Task: estimate the r²SCAN+rVV10 shifted to the HSE06 gap result for Cl2 Hg1 Sb2 Se2 (No. 12).
Answer: theoretical onset above band gap 0.12 eV, onset of direct absorption at 10 per μm 1.77 eV, direct absorption at 589 nm 20 per μm and efficiency of an ideal solar cell 0.5 μm thick by direct absorption 28.6 %

Q: What does r²SCAN give for Ca2YCu9 (P63/mmc)?
A: The electrons per atom (filled shells, Y 4d) is 2.2, the band centre from the Fermi level (filled shells, Y 4d) is -2.72 eV, the electrons per atom (filled shells, Cu 3d) is 9.8 and the band centre from the Fermi level (filled shells, Cu 3d) is -3.21 eV.